DFT results

1. 4H-silicon carbide, P<sub>Si</sub>–Be<sub>Si</sub>, 4H polytype, charge 0, spin 1/2, on the hexagonal site of Si and the quasi-cubic site of Si, about C1 symmetry, nucleus: C with 3 Si at 1.86 Å, with the most spin: r2SCAN on HSE06 geometries atomic spin population (Voronoi partitioning) 0.544 electrons
2. ferroelectric orthorhombic hafnium oxide, V<sub>O</sub>–Zr<sub>Hf</sub>, charge -1, spin 1/2, on the O site with 4 Hf at a mean 2.18 Å, about C1 symmetry, nucleus: Hf with 6 O at 2.05 to 2.22 Å, 3.22 Å from the atom with the most spin: PBEsol on HSE06 geometries (remark: the electron may be partly the host's own) atomic spin population (Voronoi partitioning) 0.103 electrons